* YZn₂Ge₂ in Cmcm, (110) surface, 7.8 Å film: SG4 DOS within ~0.2 eV of EF 0.428 states/eV per atom
* MgRhSi₂ in Cmcm, (010) surface, 8.9 Å film: v2-sregTM DOS within ~0.2 eV of EF 0.331 states/eV per atom
* Mo3Cr4 in I4/mmm, (110) surface, 8.4 Å film: HSE DOS within ~0.2 eV of EF 0.617 states/eV per atom
* Zr₄MnRh₃ in P4/mmm, (110) surface, 11.4 Å film: r²SCAN (remark: doubtful) DOS within ~0.2 eV of EF 0.697 states/eV per atom
* NiGeP₃ in Cc, (010) surface, 15.8 Å film: r²SCAN DOS within ~0.2 eV of EF 0.280 states/eV per atom
* PdNi₃B₂ in Fmm2, (110) surface, 3.7 Å film: r²SCAN (remark: doubtful: the cells may differ in a second way, such as a distortion that only some of them made, so their differences needn't come from the stated change) DOS within ~0.2 eV of EF 0.660 states/eV per atom
* Pt₃Cu in R3̄m, (112̄0) surface, 6.8 Å film: HSE DOS within ~0.2 eV of EF 0.491 states/eV per atom
* Ru₅Rh in R32, (101̄0) surface, 6.7 Å film: HSE DOS within ~0.2 eV of EF 0.876 states/eV per atom
* Pd₅Au₄Ag₂ in P1̄, (010) surface, 4.8 Å film: r²SCAN (remark: doubtful) DOS within ~0.2 eV of EF 0.748 states/eV per atom
* ordered Hf₀.₈Zr₀.₂Fe in P4/mmm, (110) surface, 8.8 Å film: GGA-PBEsol DOS within ~0.2 eV of EF 0.981 states/eV per atom, spin polarization near the Fermi level -43.98 %, maximum local spin moment 0.998 μB
* NbWS2Te2 in Cm, sheet, 1 layer: HSE06+D3(BJ) DOS within ~0.2 eV of EF 0.472 states/eV per atom
* Hf₂Si, (100)-oriented film, about 10 Å thick: vdW-DF3-opt2 DOS within ~0.2 eV of EF 0.737 states/eV per atom
* BaCu₂Si in Pmmn, (100) surface, 8.3 Å film: HSE (remark: doubtful) DOS within ~0.2 eV of EF 0.387 states/eV per atom
* Heusler YAu₂In in Fm3̄m, (110) surface, 4.9 Å film: r²SCAN (remark: doubtful) DOS within ~0.2 eV of EF 0.648 states/eV per atom
* WPd₅Cu₄ in P4/mmm, (101) surface, 11.0 Å film: r²SCAN DOS within ~0.2 eV of EF 0.593 states/eV per atom
* CoGe₂ in C2/m: HSE DOS within ~0.2 eV of EF 0.342 states/eV per atom
* NbPtSi in Pnma, (001) surface, 14.7 Å film: r²SCAN DOS within ~0.2 eV of EF 0.627 states/eV per atom
* PtInF₆ in C2/m: GGA-PBEsol (remark: doubtful: the average over energy may be far from the value at the Fermi level itself, and can even change the other way) DOS within ~0.2 eV of EF 0.626 states/eV per atom
* Ni₃Au₂In₂ in R3̄m, (0001) surface, 20.0 Å film: r2SCAN+rVV10 DOS within ~0.2 eV of EF 0.519 states/eV per atom
* AuSn₄, (010)-oriented film, about 12 Å thick, with Sb for the outermost Sn: DFT-LDA (remark: doubtful) DOS within ~0.2 eV of EF 0.684 states/eV per atom
* Zr₃Fe₂Ir in P4/mmm, (110) surface, 9.0 Å film: HSE DOS within ~0.2 eV of EF 0.413 states/eV per atom, spin polarization near the Fermi level 14.59 %, maximum local spin moment 2.951 μB
* LaPd₄In₂, (101)-oriented film, about 9 Å thick (on the ordered crystal's own axes), with Ga for the outermost In: GGA-PBEsol DOS within ~0.2 eV of EF 0.457 states/eV per atom
* Ti₄Ru in R3̄m, (101̄0) surface, 8.9 Å film: r²SCAN DOS within ~0.2 eV of EF 1.083 states/eV per atom
* WC-type ZrSe, (112̄0) surface, 10.6 Å film: MS-PBEl DOS within ~0.2 eV of EF 0.465 states/eV per atom